Simulation summary

| compound | theory | remark | log10 of the rate constant of the forward reaction in s⁻¹ at 200 °C | log10 of the rate constant of the forward reaction in s⁻¹ at 300 °C | log10 of the rate constant of the forward reaction in s⁻¹ at 400 °C | log10 of the reverse rate constant in s⁻¹ at 300 °C, per site at unit coverages |
|---|---|---|---|---|---|---|
| surface reaction CFC(O)O_ads → CC(O)O_ads + F_ads on single-crystal Ru(0001) | harmonic transition-state theory on rev-vdW-DF2 | this method missed its lab check on barriers | 9.9 | 10.5 | 10.9 | 1.4 |
| reaction Mo((CH3)3CN)(N(CH3)2)2* → Mo(N(CH3)2)2* + (CH3)3CN* on Mo(110) | harmonic transition-state theory on rev-vdW-DF2 | this method missed its lab check on barriers; the saddle has no imaginary mode on a rigid slab | 5.2 | 6.5 | 7.4 | -3.1 |